Calculated properties

According to RPBE, the (112) facet of La2In3Bi3 in Pmmm has an adsorption energy of intact N2 (RPBE) of -0.14 eV.
According to RPBE, the (0001) surface of Tc3Co in P63/mmc has an adsorption energy of intact N2 (RPBE) of -0.46 eV.
At the RPBE level, the (111) facet of YNiRh2B in P4/mmm shows an adsorption energy of intact N2 (RPBE) of -0.60 eV.
According to RPBE, the (010) facet of Ba4InO in Cmcm has an adsorption energy of intact N2 (RPBE) of -0.73 eV.
At the RPBE level, the (10-12) facet of Sc2Ni3Ga in P63/mmc shows an adsorption energy of intact N2 (RPBE) of -0.50 eV.
At the RPBE level, the (131) facet of Y6N5F in C2/m shows an adsorption energy of intact N2 (RPBE) of -0.43 eV.
According to RPBE, the (11-1) surface of La2Ir2Al in C2/c has an adsorption energy of intact N2 (RPBE) of -0.70 eV.
According to RPBE, the (100) facet of Sc4Pt3Sn in P4/mmm has an adsorption energy of intact N2 (RPBE) of -0.26 eV.
According to RPBE, the (103) surface of Y3Mn2Co4 in I41/amd has an adsorption energy of intact N2 (RPBE) of -1.22 eV.
At the RPBE level, the (010) surface of LaTh2GeSi4 in Amm2 shows an adsorption energy of intact N2 (RPBE) of -0.31 eV.
According to RPBE, the (101) facet of TbNiZn in Pnma has an adsorption energy of intact N2 (RPBE) of -0.38 eV.
At the RPBE level, the (130) facet of CaSc4O6 in Cmcm shows an adsorption energy of intact N2 (RPBE) of -0.83 eV.
At the RPBE level, the (11-21) facet of ZrSn2 in P6222 shows an adsorption energy of intact N2 (RPBE) of -0.69 eV.
According to RPBE, the (10-11) surface of Ca3Ag2 in R-3 has an adsorption energy of intact N2 (RPBE) of -0.83 eV.
At the RPBE level, the (101) facet of Lu6Y6Ni2CuGa3Ge6 in Pm shows an adsorption energy of intact N2 (RPBE) of -1.63 eV.
At the RPBE level, the (010) surface of LaCoAl2 in Cmcm shows an adsorption energy of intact N2 (RPBE) of -0.76 eV.